Simulation summary

## SrCu2SiS4 (space group #121), +3.6% equibiaxial strain in (001)
HISS results
remark: without LO-TO splitting
highest zone-center phonon: 535 cm-1

## NiCuTe (space group #216)
DFT (PBEsol) results
lowest optical phonon at the zone centre (negative if imaginary): 127.9 cm⁻¹
electron-phonon coupling constant λ: 0.453
electrons' mean free path at 300 K: 6.241 nm